Q: What does r²SCAN on r²SCAN+rVV10 geometries give for a free-standing (011) slab of polar orthorhombic (Pca21) HfO2 with 8 cation layers (polar axis c, 1×2 cell, with 1 × (F⁻ added on the positive face and O replaced by F on the negative face) per 74 Å² cell) (remark: not checked against measurements)?
A: The parent bulk phase energy with the monoclinic (P21/c) bulk set to zero is 61.7 meV per cation and the vacuum level step across the film (positive-polarization side minus negative-polarization side) is -0.39 eV.

Task: estimate the one-shot HSE06 on r²SCAN+rVV10 orbitals and geometries result for a free-standing (011) film of 8 cation layers cut from polar orthorhombic (Pca21) Hf0.5Zr0.5O2 (polar axis c, Hf and Zr in alternate planes, with 3 HF taken up on each face per 37 Å² cell) (remark: not checked against measurements).
Answer: parent bulk phase energy with the monoclinic (P21/c) bulk set to zero 66.1 meV per cation